At the HSE06 hybrid DFT level, NaBe4As3 [P4/mmm] shows a calculated max. energy gap near EF of 0.757 eV and a calculated energy gap between occupied and unoccupied states of 0.757 eV. According to HSE06+D3(BJ), Sn2GeS2Se4 [C2/m] has a calculated max. energy gap near EF of 0.912 eV and a calculated energy gap between occupied and unoccupied states of 0.912 eV. According to GGA-PBEsol, Te substituting for Se in Mg3ZnSe4 [P-43m] (1 in 16) has a calculated max. energy gap near EF of 1.957 eV and a calculated energy gap between occupied and unoccupied states of 1.957 eV. According to B1WC, Na3Ba3SbBi2 [P31m] has a calculated max. energy gap near EF of 1.319 eV and a calculated energy gap between occupied and unoccupied states of 1.319 eV.